Task: estimate the hybrid DFT (HSE06) result for BaRu3O9 (P21/m).
Answer: computed bandgap energy 0.25 eV

Q: What does r²SCAN+rVV10 shifted to the HSE06 gap give for RaAg2SnS4 (I222)?
A: The computed absorption edge offset above E_g is 1.45 eV, the direct absorption onset at α = 10 μm⁻¹ is 3.31 eV, the direct absorption coefficient at 589 nm is 0.086 per μm and the ideal solar cell efficiency for a 0.5 μm thick absorber with direct absorption only is 4.6 %.

Q: What does DFT (r2SCAN) give for Sn₂PbLi₈ (R3̄m, no. 166)?
A: The orbital-resolved DOS at E_F for Pb 6s (eV⁻¹ per Pb atom) is 0.015, the orbital-resolved DOS at E_F for Pb 6p (eV⁻¹ per Pb atom) is 0.68, the orbital-resolved DOS at E_F for Sn 5s (eV⁻¹ per Sn atom) is 0.015 and the orbital-resolved DOS at E_F for Sn 5p (eV⁻¹ per Sn atom) is 0.48.

Q: What does r²SCAN shifted to the HSE06 gap give for SrScPuO6 (P-31c)?
A: The refractive index n (λ → ∞) is 2.10, the electronic contribution to the dielectric constant is 4.40, the refractive index at 589 nm is 2.19, the long-wavelength Δn is 0.181, the optical birefringence at 589 nm is 0.211 and the Abbe no. is 14.

Task: estimate the DFT (r2SCAN) result for Fe₂Cs₈O₇ (P2₁/c, no. 14).
Answer: Curie–Weiss temperature -342 K

Q: What does DFT (r2SCAN) give for BiAuPd₄Mg₂ (R3̄m, no. 166)?
A: The formation energy is -0.47 eV atom⁻¹.

Task: estimate the r²SCAN+U result for MoCeO₄Br (Pc, no. 7).
Answer: μ_0M_s 0.10 T

Q: What does DFT (r2SCAN) give for Ga₃Zn₃Ta (R3̄m, no. 166)?
A: The R at λ = 450 nm is 49 %, the R at λ = 550 nm is 45 %, the R at λ = 633 nm is 39 % and the R at λ = 650 nm is 39 %.